With r²SCAN+rVV10, we obtain for the reaction Si-O + H2 → Si-H + H-O of one molecule with one Si-O bond in a-Al2SiO5 (one low-TS site: 1.57 Å Si–O bond, target Si with 4 O nearest neighbours, departing O with 1 Si and 1 Al nearest neighbours at an angle of 147° to the bond, after reaction (product)) (remark: a learned potential made the glass; the attacked bond doesn't fully break) a Si–O distance for the scissile bond (attacked to departing atom) of 1.74 Å, an interatomic distance from the attacked Si center to the attacking H of the reacting molecule of 1.50 Å, an attacking hydrogen–transferred hydrogen separation of 2.59 Å and a distance d(O–H) between the leaving and transferred atoms of 1.00 Å. With r²SCAN+rVV10, we obtain for the reaction Si-O + H2S → Si-SH + H-O of one molecule with one Si-O bond in borophosphosilicate glass (Si28B6P4O75, B:P:Si = 3:2:14) (pre-reaction complex at a representative 1.62 Å Si–O bond, attacked Si coordinated by 4 O, leaving O by 2 Si at 136° to that bond) (remark: the glass is a bond-switching model) a Si–O distance for the scissile bond (attacked to departing atom) of 1.62 Å, an interatomic distance from the attacked Si center to the S of the reacting molecule of 4.40 Å, an internuclear distance r from the transferred H to the S of the attacking molecule of 1.34 Å and a distance d(O–H) between the leaving and transferred atoms of 3.19 Å. Calculations on the reaction Si-O + HCl → Si-Cl + H-O of one molecule with one Si-O bond in amorphous SiO2 of ordinary density, built by bond switching (at one 1.64 Å bond picked for a low transition state, with the attacked Si bonded to 4 O, and the leaving O to 2 Si at an angle of 113° to the bond, with the molecule beside it, before it reacts) with r²SCAN+rVV10 (remark: the glass is a bond-switching model) yield a Si–O distance for the scissile bond (attacked to departing atom) of 1.65 Å, an interatomic distance from the attacked Si center to the Cl of the reacting molecule of 3.54 Å, an internuclear distance r from the transferred H to the Cl of the attacking molecule of 1.29 Å and a distance d(O–H) between the leaving and transferred atoms of 2.75 Å. Calculations on the reaction Si-OH + CH3OH → Si-OCH3 + H2O of one molecule with one Si-OH bond in a-SiO2 with OH:Si = 1:6 (Si36O75H6 cell) (at one 1.61 Å bond picked for a low transition state, with the attacked Si bonded to 4 O, and the leaving O to 1 H and 1 Si at an angle of 120° to the bond, with the molecule beside it, before it reacts) with r²SCAN+rVV10 (remark: the glass is a bond-switching model) yield a Si–O distance for the scissile bond (attacked to departing atom) of 1.59 Å, an interatomic distance from the attacked Si center to the O of the reacting molecule of 3.69 Å, an internuclear distance r from the transferred H to the O of the attacking molecule of 0.97 Å and a distance d(O–H) between the leaving and transferred atoms of 3.10 Å. With r²SCAN+rVV10, we obtain for the reaction Si-O + H2S → Si-SH + H-O of one molecule with one Si-O bond in a-Si2N2O (product structure, for one Si–O bond (1.63 Å, Si–O–Si angle 122°) chosen for a low-lying TS, with 3 O and 1 N around the attacked Si and 2 Si around the leaving O) (remark: a learned potential made the glass; the attacked bond doesn't fully break) a Si–O distance for the scissile bond (attacked to departing atom) of 1.96 Å, an interatomic distance from the attacked Si center to the S of the reacting molecule of 2.15 Å, an internuclear distance r from the transferred H to the S of the attacking molecule of 2.55 Å and a distance d(O–H) between the leaving and transferred atoms of 0.99 Å. With r²SCAN+rVV10, we obtain for the reaction Si-O + H2 → Si-H + H-O of one molecule with one Si-O bond in amorphous MgSiO3 (at one 1.63 Å bond picked as typical, with the attacked Si bonded to 4 O, and the leaving O to 1 Si and 2 Mg at angles of 117° and 125° to the bond, in the product) (remark: a learned potential made the glass; other bonds change too) a Si–O distance for the scissile bond (attacked to departing atom) of 2.62 Å, an interatomic distance from the attacked Si center to the attacking H of the reacting molecule of 1.52 Å, an attacking hydrogen–transferred hydrogen separation of 2.89 Å and a distance d(O–H) between the leaving and transferred atoms of 0.97 Å. Calculations on the reaction Si-O + HBr → Si-Br + H-O of one molecule with one Si-O bond in amorphous SiOCN with 11 at.% H (Si40O40N18C10H14 model) (pre-reaction complex at one representative 1.62 Å Si–O bond, attacked Si coordinated by 3 O and 1 N, leaving O by 2 Si, Si–O–Si angle 120°) with r²SCAN+rVV10 (remark: the glass is a bond-switching model) yield a Si–O distance for the scissile bond (attacked to departing atom) of 1.62 Å, an interatomic distance from the attacked Si center to the Br of the reacting molecule of 4.32 Å, an internuclear distance r from the transferred H to the Br of the attacking molecule of 1.45 Å and a distance d(O–H) between the leaving and transferred atoms of 3.82 Å. Calculations on the reaction Si-O + NH3 → Si-NH2 + H-O of one molecule with one Si-O bond in a-Hf2Si2O5N2 (at one 1.61 Å bond picked for a low product, with the attacked Si bonded to 3 O and 1 N, and the leaving O to 1 Si and 1 Hf at an angle of 97° to the bond, in the product) with r²SCAN+rVV10 (remark: a learned potential made the glass; other bonds change too) yield a Si–O distance for the scissile bond (attacked to departing atom) of 3.91 Å, an interatomic distance from the attacked Si center to the N of the reacting molecule of 1.72 Å, an internuclear distance r from the transferred H to the N of the attacking molecule of 2.67 Å and a distance d(O–H) between the leaving and transferred atoms of 1.01 Å. Calculations on the reaction Si-O + CH3OH → Si-OCH3 + H-O of one molecule with one Si-O bond in porous carbon-doped oxide (SiCOH) with a methyl-to-silicon ratio of 2:3 (Si27C18O45H54 supercell) (pre-reaction complex at one representative 1.62 Å Si–O bond, attacked Si coordinated by 3 O and 1 C, leaving O by 2 Si, Si–O–Si angle 150°) with r²SCAN+rVV10 (remark: the glass is a bond-switching model) yield a Si–O distance for the scissile bond (attacked to departing atom) of 1.64 Å, an interatomic distance from the attacked Si center to the O of the reacting molecule of 3.98 Å, an internuclear distance r from the transferred H to the O of the attacking molecule of 0.97 Å and a distance d(O–H) between the leaving and transferred atoms of 2.48 Å. Calculations on the reaction Si-O + CH3OH → Si-OCH3 + H-O of one molecule with one Si-O bond in phosphosilicate glass (PSG) with P:Si = 1:8 (Si32P4O74 model) (post-reaction structure for a 1.62 Å scissile bond chosen as representative, where the attacked silicon had 4 O ligands and the leaving oxygen bound 2 Si at 131° to the bond) with r²SCAN+rVV10 (remark: the glass is a bond-switching model) yield a Si–O distance for the scissile bond (attacked to departing atom) of 3.45 Å, an interatomic distance from the attacked Si center to the O of the reacting molecule of 1.61 Å, an internuclear distance r from the transferred H to the O of the attacking molecule of 1.70 Å and a distance d(O–H) between the leaving and transferred atoms of 0.98 Å. With r²SCAN+rVV10, we obtain for the reaction Si-O + HF → Si-F + H-O of one molecule with one Si-O bond in a-CaMgSi2O6 (at one 1.62 Å bond picked for a low transition state, with the attacked Si bonded to 4 O, and the leaving O to 1 Si and 2 Mg at angles of 110° and 120° to the bond, with the molecule beside it, before it reacts) (remark: a learned potential made the glass; other bonds change too) a Si–O distance for the scissile bond (attacked to departing atom) of 1.62 Å, an interatomic distance from the attacked Si center to the F of the reacting molecule of 2.86 Å, an internuclear distance r from the transferred H to the F of the attacking molecule of 0.99 Å and a distance d(O–H) between the leaving and transferred atoms of 2.43 Å. Calculations on the reaction Si-O + NH3 → Si-NH2 + H-O of one molecule with one Si-O bond in a-HfSiO4 (post-reaction structure for a 1.62 Å scissile bond chosen as representative, where the attacked silicon had 4 O ligands and the leaving oxygen bound 2 Si at 138° to the bond) with r²SCAN+rVV10 (remark: a learned potential made the glass; other bonds change too) yield a Si–O distance for the scissile bond (attacked to departing atom) of 3.79 Å, an interatomic distance from the attacked Si center to the N of the reacting molecule of 1.79 Å, an internuclear distance r from the transferred H to the N of the attacking molecule of 2.54 Å and a distance d(O–H) between the leaving and transferred atoms of 0.97 Å.